DFT results

compound & space group & system & functional & remark & WF [eV] & experimental value \\
\hline
CoNiSi & Pnma & (100) facet, 7.4 Å film & GGA-PBEsol & - & 4.44 & - \\
TaNbC2 & P4/mmm & (110) surface, 6.7 Å film & r²SCAN & - & 3.40 & - \\
yttrium antimonide (YSb) & - & (001) film, about 9 Å thick, with La for the outermost Y & GGA-PBE & - & 3.39 & - \\
Nb3Te4 & P6_3/m & (0001) facet, 9.0 Å film & PW91 & - & 4.26 & - \\
Ni2SbTe2 & P6_3/mmc & sheet, 1 layer & rev-vdW-DF2 & - & 4.89 & - \\
Ta2VC3 & Immm & (001) facet, 14.0 Å film & GGA-PBE & - & 3.95 & - \\
epsilon-iron monosilicide & - & (001) facet, 8.9 Å film & GGA-PBEsol & doubtful & 4.64 & - \\
BaFe2PAs & I4mm & (100) surface, 7.8 Å film & GGA-PBE & doubtful & 3.78 & - \\
Nb3NiZn & I4mm & (110) facet, 9.3 Å film & GGA-PBE & - & 4.53 & - \\
ReFe3 & P6_3/mmc & (0001) facet, 8.1 Å film & GGA-PBE & - & 5.19 & - \\
B27 titanium monosilicide & - & (100) facet, 12.9 Å film & PW91 & - & 2.68 & - \\
Ti2Cl3Br3 & - & Pb substituting for Ti in a sheet, 1 in 8 & RPBE & doubtful & 5.05 & - \\
HfTiSi2 & Pmc21 & (010) surface, 5.1 Å film & GGA-PBE & - & 3.86 & - \\
B2 RhIn & - & (110) facet, 11.3 Å film & GGA-PBEsol & - & 4.73 & - \\
ZrTiSi4 & Amm2 & (010) facet, 3.6 Å film & GGA-PBEsol & - & 4.41 & - \\
PtPdSi2 & Pmc21 & (010) surface, 5.9 Å film & DFT-LDA & - & 5.16 & - \\
ScAu2In & - & (110) film, about 7 Å thick, with Ag for the outermost Au & r²SCAN & - & 4.24 & - \\
tin (Sn) & P6_3/mmc & (0001) facet, 22.6 Å film, hydrogen-capped & GGA-PBEsol & - & 4.47 & - \\
Co & Fm-3m & (111) surface, 14.2 Å film & RPBE & - & 4.83 & Co (fcc, Fm-3m): work function = 5 eV \\
NiFe & R-3m & (11-20) facet, 4.9 Å film & GGA-PBEsol & - & 4.38 & - \\
Nb2W3 & C2/m & (110) surface, 4.3 Å film & GGA-PBEsol & - & 4.40 & - \\
CoAuSi2 & Pmc2_1 & (010) facet, 12.0 Å film & GGA-PBE & - & 4.35 & - \\
Fe3Co2 & - & (0001) film, about 8 Å thick ({111} on the underlying cubic axes), with Mn for the outermost Co & DFT-LDA & - & 3.94 & - \\
Sc4InN5 & C2/m & (100) facet, 13.8 Å film & DFT-LDA & - & 3.78 & - \\